First-principles data

[r²SCAN] BeAl2SiAs4 (space group #121): E_form = -0.44 eV atom⁻¹
[r2SCAN with the gap of HSE06, with independent particles] orthorhombic-I TiO2: imaginary part of the film's refractive index at 532 nm = 0.00, n_film(532 nm) = 2.65
[r²SCAN] ScZnGaGe (space group #47): shear modulus G = 34.7 GPa, E = 91.7 GPa
[r2SCAN+rVV10] Ta2Co2InSb (space group #115): bulk modulus K = 182 GPa